Computed values

With DFT (PBEsol), we obtain for Sn3Ge7C2 [Cm] a calculated band gap of 0.0 eV.

With DFT (PBEsol), we obtain for Hf2ZrNbO8 [Pmm2, orthorhombic] (+2% uniaxial strain parallel to [100]) (remark: doubtful) a D(E) averaged from about 0.4 eV below to about 0.4 eV above E_F of 0.255 states/eV per atom.

With PET-OMAD-S (machine-learned potential), we obtain for Y2Ru3Ni [R-3m, rhombohedral] (+3% (11-20) biaxial strain) a mean atomic volume of 17 A^3/atom.

Calculations on CsOs2S6 [Fd-3m, cubic] with DFT (PBEsol) yield a D(E) averaged from about 0.4 eV below to about 0.4 eV above E_F of 0.992 states/eV per atom.